When a neutral Ir-on-Y antisite in CaYIr4 (No. 216) (24 atoms/cell) is calculated with OFR2, the near-Fermi-level density of states (DOS, window half-width ≈ 0.4 eV) is 0.855 states/eV per atom.

When Ba2PtInO6 (No. 225) is calculated with HSE, the near-Fermi-level density of states (DOS, window half-width ≈ 0.4 eV) is 0.526 states/eV per atom.

When a neutral Cu interstitial in W2V2S5Te3 (P3m1) (36-atom cell) is calculated with LDA, the near-Fermi-level density of states (DOS, window half-width ≈ 0.4 eV) is 0.481 states/eV per atom, the spin polarization ratio near the Fermi energy is -8.92 %, the net spin magnetic moment per cell is 2.551 μB and the maximum site-projected spin moment is 0.407 μB.

We ran GGA-PBEsol on Sc6BiSb3Te2 (No. 5) and found that its near-Fermi-level density of states (DOS, window half-width ≈ 0.4 eV) is 0.443 states/eV per atom and its enthalpy of mixing ΔH_mix from the C2/c end members Sc3Sb2Te and Sc3Bi2Te is -0.064 meV/atom.